First-principles data

When S replacing N in MgBa2C6O6N6 [R-3, #148] (in equilibrium with the phases into which the crystal would decompose) is calculated with r2SCAN with HSE06 band edges (remark: further charges may be stable), the defect formation energy with EF halfway between the VBM and CBM is 3.09 eV.